Calculated properties

ZrVSnSe6 (Cm), sheet, 2 layers; r2SCAN+D3(BJ); cleavage energy: 0.37 J/m^2
Ti₄As₃ (I4̄3d), vanadium-on-Ti substitution, 1 in 16; hybrid DFT (HSE06); density of states within about 0.4 eV of the Fermi energy: 0.567 states/eV per atom
GaTlF₆ (R3̄), Ge_Tl defect, 1 in 4; DFT (LDA) (remark: doubtful: it includes the strain energy of another functional's geometry); substitutional energy: -1.85 eV
Ag₈Ir (I4/mmm); DFT (r2SCAN); lattice parameter along the a axis: 8.583 Å; c lattice constant: 4.123 Å
Ru₅Ta₂As(100) surface (Pbam), 8.1 Å film; hybrid DFT (HSE06); density of states within about 0.2 eV of the Fermi energy: 0.464 states/eV per atom
VTi₂Ta₃C₆ (P1̄), neutral Nᵢ defect, 24-atom cell, from the pure elements; DFT (r2SCAN); energy of formation: 4.21 eV
V₂Nb₂CN₃(112̄0) surface (P3m1), 4.3 Å film; hybrid DFT (HSE06); calculated band gap: 0.00 eV
Ga₆Ni₂Co(101̄0) surface (P3̄m1), 10.4 Å film; hybrid DFT (HSE06); calculated band gap: 0.00 eV
Al₆Ti₄ZrHf₃ (Imm2); MACE-MPA-0 (machine-learned potential); vt (polycrystal): 2.834 km/s; elastic-constant Debye temperature TD: 359.9 K
Sn₃Pb₄S₄Se₃ (Cm), neutral v_Se defect (site 2 of 3), 42-atom cell, from the pure elements; hybrid DFT (HSE06); energy of formation: 1.99 eV
KF (P6₃/mmc); optB88-vdW; calculated band gap: 5.86 eV [experimental value: KF (Fm-3m): band gap = 11.0 eV]
Y₂SrBaF₁₀ (C2/m); PET-MAD-S 1.6 (machine-learned potential) (remark: doubtful: the cells may differ in a second way, such as a distortion that only some of them made, so their differences needn't come from the stated change); energy of mixing ΔE_mix (reference states: SrYF₅ and BaYF₅, both in space group Immm): -10.32 meV per atom